DFT results

r2SCAN gives TiSi2 (Fddd) (C54 structure, axes b < a < c, in biaxial tension in (010), equal strains in the plane, free along its normal) (remark: past the first instability in r2SCAN) a mean in-plane true stress (at 10% biaxial strain) of 19.9 GPa, a mean in-plane true stress (at 12% biaxial strain) of 20.4 GPa, a mean in-plane true stress (at 14% biaxial strain) of 20.6 GPa, a mean in-plane true stress (at 16% biaxial strain) of 20.5 GPa, a mean in-plane true stress (at 18% biaxial strain) of 20.2 GPa and a mean in-plane true stress (at 20% biaxial strain) of 19.9 GPa.
RPBE gives NiAl (Pm-3m) (in biaxial tension in (111), equal strains in the plane, free along its normal) a mean in-plane true stress (at 0.8% biaxial strain) of 2.56 GPa, a mean in-plane true stress (at 2% biaxial strain) of 6.15 GPa, a mean in-plane true stress (at 4% biaxial strain) of 11.3 GPa, a mean in-plane true stress (at 6% biaxial strain) of 15.5 GPa and a mean in-plane true stress (at 8% biaxial strain) of 18.8 GPa.
PBEsol predicts that Si (Fd-3m) ((110) equi-biaxial tensile straining with free Poisson relaxation perpendicular to the plane) has a mean in-plane true stress (at 12% biaxial strain) of 16.4 GPa, a mean in-plane true stress (at 14% biaxial strain) of 17.2 GPa, a mean in-plane true stress (at 16% biaxial strain) of 17.7 GPa, a mean in-plane true stress (at 18% biaxial strain) of 17.8 GPa and a mean in-plane true stress (at 20% biaxial strain) of 17.5 GPa.
PBEsol predicts that Cu (Fm-3m) (in biaxial tension in (110), equal strains in the plane, free along its normal) (remark: past the first instability in r2SCAN) has a mean in-plane true stress (at 20% biaxial strain) of 25.9 GPa, a mean in-plane true stress (at 22% biaxial strain) of 25.9 GPa, a mean in-plane true stress (at 24% biaxial strain) of 25.7 GPa and a mean in-plane true stress (at 26% biaxial strain) of 25.2 GPa.
r2SCAN gives SiC (P63mc) (4H polytype, in biaxial tension in (0001), equal strains in the plane, free along its normal) a mean in-plane true stress (at 0.8% biaxial strain) of 4.83 GPa, a mean in-plane true stress (at 2% biaxial strain) of 11.5 GPa, a mean in-plane true stress (at 4% biaxial strain) of 21.0 GPa, a mean in-plane true stress (at 6% biaxial strain) of 28.8 GPa, a mean in-plane true stress (at 8% biaxial strain) of 35.0 GPa and a mean in-plane true stress (at 10% biaxial strain) of 39.8 GPa.
RPBE predicts that InP (F-43m) ((100) equi-biaxial tensile straining with free Poisson relaxation perpendicular to the plane) has a mean in-plane true stress (at 0.8% biaxial strain) of 0.63 GPa, a mean in-plane true stress (at 2% biaxial strain) of 1.53 GPa, a mean in-plane true stress (at 4% biaxial strain) of 2.89 GPa, a mean in-plane true stress (at 6% biaxial strain) of 4.07 GPa, a mean in-plane true stress (at 8% biaxial strain) of 5.11 GPa and a mean in-plane true stress (at 10% biaxial strain) of 6.03 GPa.
r2SCAN predicts that GaAs (F-43m) ((100) equi-biaxial tensile straining with free Poisson relaxation perpendicular to the plane) has a mean in-plane true stress (at 22% biaxial strain) of 11.7 GPa, a mean in-plane true stress (at 22.5% biaxial strain) of 11.6 GPa and a mean in-plane true stress (at 23% biaxial strain) of 10.1 GPa.
r2SCAN gives SiO2 (P3121) (α-quartz form, balanced biaxial tensile strain parallel to (11-20), with Poisson relaxation along the normal) (remark: past the peak, where the crystal may have given way; past the first instability in r2SCAN) a mean in-plane true stress (at 27% biaxial strain) of 38.6 GPa.